{"compound": "monoclinic Ca8Pd2Au", "space_group": "Cm, #8", "method": "r2SCAN", "quadrupole coupling size (Au) [MHz]": 95.2, "highest NQR line (Au) [MHz]": 50.0}
{"compound": "monoclinic NaHgBF4", "space_group": "C2/m, #12", "method": "r2SCAN", "quadrupole coupling size (Hg) [MHz]": 122, "highest NQR line (Hg) [MHz]": 61.2, "field gradient Vzz (B) [×10²¹ V/m²]": 0.22, "quadrupole coupling size (B) [MHz]": 0.220, "highest NQR line (B) [MHz]": 0.121}
{"compound": "MgPt5Au2", "space_group": "I4/mmm", "method": "r2SCAN", "quadrupole coupling size (Au) [MHz]": 5.50, "highest NQR line (Au) [MHz]": 2.75}
{"compound": "orthorhombic YbMgAu", "space_group": "Pnma, #62", "method": "r2SCAN", "quadrupole coupling size (Au) [MHz]": 192, "highest NQR line (Au) [MHz]": 108}
{"compound": "tetragonal SrIrPdGe2", "space_group": "I-4m2, #119", "method": "r2SCAN", "quadrupole coupling size (Ir) [MHz]": 208, "highest NQR line (Ir) [MHz]": 104}
{"compound": "orthorhombic KAuPuS3", "space_group": "Cmcm, #63", "method": "r2SCAN+rVV10", "quadrupole coupling size (Au) [MHz]": 342, "highest NQR line (Au) [MHz]": 174}
{"compound": "ZrIr4Zn2Ga", "space_group": "P4/mmm", "method": "r2SCAN", "quadrupole coupling size (Zr) [MHz]": 0.401, "highest NQR line (Zr) [MHz]": 0.120, "field gradient Vzz (Ir) [×10²¹ V/m²]": 4.16, "field gradient's asymmetry (Ir)": 0.46}
{"compound": "tetragonal ScTa2Pt9", "space_group": "P4/mmm, #123", "method": "r2SCAN", "quadrupole coupling size (Ta) [MHz]": 201, "highest NQR line (Ta) [MHz]": 43.1}
{"compound": "Mn2AuC", "space_group": "R-3m", "method": "r2SCAN", "quadrupole coupling size (Au) [MHz]": 187, "highest NQR line (Au) [MHz]": 93.6, "field gradient Vzz (C) [×10²¹ V/m²]": 0.26}
{"compound": "monoclinic AuBO3", "space_group": "P21/c, #14", "method": "r2SCAN+rVV10", "quadrupole coupling size (B) [MHz]": 2.58, "highest NQR line (B) [MHz]": 1.34}
{"compound": "BaAu2In", "space_group": "R-3m", "method": "r2SCAN", "quadrupole coupling size (Au) [MHz]": 333, "highest NQR line (Au) [MHz]": 166}
{"compound": "tetragonal Ti2Mn2IrPtAl2", "space_group": "P-4m2, #115", "method": "r2SCAN", "quadrupole coupling size (Ir) [MHz]": 55.4, "highest NQR line (Ir) [MHz]": 27.7, "field gradient Vzz (Pt) [×10²¹ V/m²]": 2.87, "field gradient's asymmetry (Pt)": 0.00}
{"compound": "rhombohedral BaMgCuGa", "space_group": "R3m, #160", "method": "r2SCAN", "quadrupole coupling size (Mg) [MHz]": 15.1, "highest NQR line (Mg) [MHz]": 4.53, "field gradient Vzz (Cu) [×10²¹ V/m²]": 5.65, "field gradient's asymmetry (Cu)": 0.00, "quadrupole coupling size (Cu) [MHz]": 30.1, "highest NQR line (Cu) [MHz]": 15.0}
{"compound": "monoclinic KAuTe3", "space_group": "C2/c, #15", "method": "r2SCAN+rVV10", "quadrupole coupling size (Au) [MHz]": 576, "highest NQR line (Au) [MHz]": 288}
{"compound": "La2IrPd3Ga4", "space_group": "P-4m2", "method": "r2SCAN", "quadrupole coupling size (Ir) [MHz]": 102, "highest NQR line (Ir) [MHz]": 51.0}
{"compound": "La2AuSn8", "space_group": "P4/mmm", "method": "r2SCAN", "quadrupole coupling size (Au) [MHz]": 42.4, "highest NQR line (Au) [MHz]": 21.2}